With PBE, we obtain for Hf₂Ni₂GeSi₃ [#6] a mean distance d_avg of the 12 nearest atoms from the Hf site of 2.912 angstrom.